When L12 Pt3In (space group Pm-3m) (+0.75% uniaxial strain along [111]) is calculated with SCAN+rVV10, the density of states within about 0.2 eV of the Fermi energy is 0.657 states/eV per atom, the ⟨vF⟩ is 4.165 10⁵ m/s, the ΔE vs. the undeformed cell is 0.615 meV atom⁻¹ and the σ (uniaxial, tension positive) is 1.794 GPa.
When BaAlGaB2O7 (space group #146) is calculated with PBEsol, the maximum phonon frequency at Γ (simulation cell) is 1280 1/cm.
We ran PET-OMat-S (machine-learned potential) on ordered Mg0.5Cd0.25Zn0.25O (space group #166) (5 GPa) and found that its average lattice thermal conductivity at 300 K is 7.500 W/m-K, its phonon thermal conductivity perpendicular to the c-axis at 300 K is 8.708 W/m-K, its κL along the c axis at 300 K is 5.085 W/m-K and its isotropic average of the lattice thermal conductivity tensor at 300 K in the absence of isotopic disorder is 7.674 W/m-K.
When Na4Br3F (space group #221) is calculated with LDA, the direction-averaged hole mass mh (harmonic mean) is 1.236 m₀.
When Sb4O2S2TeSe (space group #8) (-1% uniaxial strain parallel to [010]) is calculated with GW (G0W0 from r2SCAN), the calculated lowest direct band-gap energy E_dir is 1.222 eV.
We ran r2SCAN on ordered Ba0.25Sr0.5Ca0.25Se (space group #65) (-1.5% (010) biaxial strain) and found that its ΔE vs. the undeformed cell is 5.152 meV atom⁻¹ and its direction-averaged in-plane stress σip (positive for tension) is -1.847 GPa.
When ordered Cd0.2Hg0.4Zn0.4Se (space group #160) ((0001)-plane biaxial strain: +3.6%, cell clamped out of plane) is calculated with r2SCAN+D4, the ΔE vs. the undeformed cell is 24.30 meV atom⁻¹ and the direction-averaged in-plane stress σip (positive for tension) is 3.820 GPa.
When Cs2LiIrCl6 (space group #225) is calculated with PBEsol, the volume is 24.9 A^3/atom.